* initially clean NiAl(110) after adsorption of 8.7 N atoms per nm², reaction N(g) → N(surface), 0.92 nm² cell: r2SCAN+rVV10 (remark: this method missed its lab check; a rebuilt layer, which a real surface needn't reach; r2SCAN+rVV10's magnetism here may be an artefact; this coverage is unstable against its neighbours, or a lower structure was missed) cumulative average reaction energy up to this coverage, starting from zero -5.22 eV